[DFT (r2SCAN)] Pd4Au3Pb (I4/mmm): interband ε_2 averaged over 800–2500 nm = 36
[DFT (r2SCAN)] Zr5NbRu6 (Immm): interband ε_2 averaged over 800–2500 nm = 33
[DFT (r2SCAN)] LaRu2SiC (Cmcm): interband ε_2 averaged over 800–2500 nm = 29
[r²SCAN+rVV10] SrRhBi (P21/m): interband ε_2 averaged over 800–2500 nm = 19
[DFT (r2SCAN)] YIrGe (P4/nmm): interband ε_2 averaged over 800–2500 nm = 27
[DFT (r2SCAN)] Ni5PdS8 (F-43m): interband ε_2 averaged over 800–2500 nm = 33
[DFT (r2SCAN)] TiV2C2 (Immm): interband ε_2 averaged over 800–2500 nm = 30
[DFT (r2SCAN)] YAu2Ge (Cmcm): interband ε_2 averaged over 800–2500 nm = 21
[DFT (r2SCAN)] Zr4InAlN2 (P-6m2): interband ε_2 averaged over 800–2500 nm = 25
[DFT (r2SCAN)] Ca2MgZn4In3 (P-4m2): interband ε_2 averaged over 800–2500 nm = 22
[DFT (r2SCAN)] Hf4AlC2S (P-6m2): interband ε_2 averaged over 800–2500 nm = 29
[DFT (r2SCAN)] Ta3Ru5 (Cmmm): interband ε_2 averaged over 800–2500 nm = 37
[DFT (r2SCAN)] ScPtGa4 (Cmcm): interband ε_2 averaged over 800–2500 nm = 41
[DFT (r2SCAN)] Mg3Ag2 (I4/mmm): interband ε_2 averaged over 800–2500 nm = 16
[DFT (r2SCAN)] TiNb2C3 (C2/m): interband ε_2 averaged over 800–2500 nm = 14
[DFT (r2SCAN)] Nb3Co4Ga2 (P-3m1): interband ε_2 averaged over 800–2500 nm = 29
[r²SCAN+rVV10] La5Sb2NSe (P4/mmm): interband ε_2 averaged over 800–2500 nm = 18
[DFT (r2SCAN)] Nb2Si (I4/mcm): interband ε_2 averaged over 800–2500 nm = 38
[DFT (r2SCAN)] Zr4Ni2H9 (P-1): interband ε_2 averaged over 800–2500 nm = 31
[DFT (r2SCAN)] La3Pt2Au4 (C2/m): interband ε_2 averaged over 800–2500 nm = 30
[DFT (r2SCAN)] LaCuGe (P-6m2): interband ε_2 averaged over 800–2500 nm = 25
[DFT (r2SCAN)] Ca7In3N2 (Cmmm): interband ε_2 averaged over 800–2500 nm = 6.3
[DFT (r2SCAN)] Rh5Ga2Si (Pbam): interband ε_2 averaged over 800–2500 nm = 47
[DFT (r2SCAN)] Pt9AgGa2 (P4/mmm): interband ε_2 averaged over 800–2500 nm = 46